Q: What does DFT-r2SCAN give for Fe5GaP (P4/mmm, #123)?
A: The net moment is 0.0 μB per atom.

Task: estimate the DFT-r2SCAN result for Fe3Ta2Se8 (Pbam, #55).
Answer: net moment 0.5 μB per atom

Q: What does DFT-r2SCAN give for TaFeNiPt (Pmmm, #47)?
A: The net moment is 0.0 μB per atom.

Task: estimate the DFT-r2SCAN result for Ni2CuAu (I-4m2, #119).
Answer: net moment 0.3 μB per atom

Task: estimate the r²SCAN+U result for TlCeMgCl6 (P-31c).
Answer: net moment 0.1 μB per atom

Q: What does DFT-r2SCAN give for Cr2TiSe4 (Cm)?
A: The net moment is 1.1 μB per atom.

Q: What does DFT-r2SCAN give for Sc2Co3Ga4 (Fmmm, #69)?
A: The net moment is 0.0 μB per atom.

Task: estimate the DFT-r2SCAN result for Ba13Au2 (P-1, #2).
Answer: net moment 0.0 μB per atom

Task: estimate the DFT-r2SCAN result for Ca2MnP2 (Ibam, #72).
Answer: net moment 0.0 μB per atom

Q: What does DFT-r2SCAN give for EuInF6 (Fm-3m, #225)?
A: The net moment is 0.8 μB per atom.

Q: What does r²SCAN+U give for TiNbO4 (I41md, #109)?
A: The net moment is 0.0 μB per atom.

Task: estimate the DFT-r2SCAN result for Ti3ZnIn2 (P4/mmm, #123).
Answer: net moment 0.2 μB per atom